| formula | functional | shortest film–substrate distance [angstrom] | interface dipole potential step ΔV [eV] |
|---|---|---|---|
| Fm-3m Al(110) grown on Ia-3 Sc2O3(110) | r²SCAN+rVV10 | 1.82 | 2.27 |
| Pm-3m Ti3InN(100) grown on P-4m2 InGaSb2(001) [zincblende (100)] | r²SCAN+rVV10 | 2.60 | -0.74 |